Computed values

Crystal, Space group, System, Functional, Calculated energy gap [eV]
Ti2RuNiGe2 (100), Pmn21, 3.8 Å thick, HSE06, 0.00
YB (100), Cmcm, 5.3 Å thick, r2SCAN, 0.00